Simulation summary

| Formula | Space group | System | Functional | Remark | Result | lab value |
|---|---|---|---|---|---|---|
| Ti7C4O4 | P-3m1 | - | r2SCAN+rVV10, from the Fermi surface | - | mean plasma frequency 3.42 eV | - |
| Li2KAs | Fm-3m | gap: HSE06, wavelength: 589, thickness: 500 | PBE with independent particles and HSE06's gap, where absorption reaches 1 per μm | - | photon energy at which absorption reaches 1 per μm 2.27 eV | - |
| Ni5Te4 | Pmm2 | - | r2SCAN | - | density 7.77 g/cm³; energy above competing phases 0 meV/atom; cohesive energy 3.77 eV/atom; states at Fermi level 0.56 per eV per atom | - |
| strontium tellurite | Cc | non-spin-polarized | r2SCAN | - | density 4.96 g/cm³; cohesive energy 4.57 eV/atom | SrTeO3 (phase not stated): density = 4.82 g/cm³ |
| Sc2(CN2)3 | P6322 | - | r2SCAN | without LO-TO splitting | top optical phonon 2274 cm-1 | - |
| Bi2Co2NbSc | I-42d | - | r2SCAN+rVV10 | - | volume 18.7 Å³/atom | - |
| tellurium(IV) oxide | P-421m | - | r2SCAN | - | density-of-states mass of the electrons 2.49 mₑ; electron mass in the lightest direction 0.68 mₑ; electron mass in the heaviest direction 2.39 mₑ; electrons' distance to the next band at their edge 0.00 eV; density-of-states mass of the holes 2.14 mₑ; hole mass in the lightest direction 0.86 mₑ | - |
| RbO2H | Cmc21 | - | r2SCAN+rVV10 | - | density 3.25 g/cm³; energy above competing phases 197 meV/atom; cohesive energy 3.18 eV/atom | - |
| PtPo2 | P-3m1 | - | PBEsol with the coupling to phonons | - | Sommerfeld coefficient γ 4.46 mJ/(mol K²) | - |
| AgNa2As | Cmcm | gap: HSE06, wavelength: 589, thickness: 500 | r2SCAN+rVV10 with independent particles and HSE06's gap, at long wavelengths | - | long-wave refractive index by independent particles 3.14; long-wave birefringence by independent particles 0.798 | - |
| Ta3Sn4AlO13 | P1 | - | G₀W₀@r2SCAN | - | theoretical band gap by G0W0 to which the spectrum is moved 2.32 eV; theoretical band gap by G0W0 2.32 eV | - |
| HfSe | P-6m2 | - | PBE | - | density 10.94 g/cm³; energy above competing phases -59 meV/atom; cohesive energy 5.68 eV/atom; states at Fermi level 0.06 per eV per atom | - |
| Na3AlF6 | R3 | - | r2SCAN | - | density 2.93 g/cm³; energy above competing phases 14 meV/atom; cohesive energy 4.60 eV/atom | Na3AlF6 (cryolite, P21/c): density = 2.963 g/cm³ (calculated from X-ray cell) |
| TiO5Se | Cc | - | r2SCAN+rVV10 | - | volume 12.8 Å³/atom | - |
| Pt4Ag4Cd | I4/mmm | - | r2SCAN | - | volume 16.4 Å³/atom | - |
| HfSb2 | P4/nmm | - | r2SCAN | - | spin polarisation of the current, negative for the minority spin 0.0 % | - |